| compound | case | functional | remark | core-level Cu 2p3/2 binding-energy shift (relative to Cu bonded to 2 O and 2 C in gaseous Cu(hfac)(vtms)) [eV] |
|---|---|---|---|---|
| (101)-oriented α-cristobalite SiO2 with a single-silanol surface concentration of 4.9 × 10¹⁴ cm⁻² | Cu atom (in C5H12CuNO; bonded to O and N, and to 2 O of the surface) of the adsorbed product of the step O-H* + Cu(dmap)2 → O-Cu(dmap)* + Hdmap (dmap = 1-dimethylamino-2-propoxo), surface coverage 0.61 nm⁻² | HSE06 ΔSCF on r2SCAN+rVV10 geometries | not checked against measurements; the product may have lower forms; about the mean of a spin-split line; less sure for a transition metal in a compound | 0.64 |